Computed values

ScCu2Si2 (I4/mmm, no. 139), neutral missing Si atom (V_Si), 25-atom supercell by r2SCAN → density of states within about 0.4 eV of the Fermi energy 0.315 states/eV per atom